First-principles data

compound	case	functional	remark	result	experimental value
rocksalt hafnium carbide	(110)-oriented surface, 13.0 Å film	PET-MAD-S 1.6 (machine-learned potential)	-	specific surface energy 3.76 J m-2	HfC (phase not stated): mean surface energy = 2.13 J/m² (1723 K, multiphase equilibrium)
Bi2Sb2Te5Se	sheet	PBE+D3(BJ)	doubtful: it includes the strain energy of another functional's geometry	E_mix (reference: BiSbTe3 and BiSbSe3 sheets of the same type) 7.230 meV/atom	-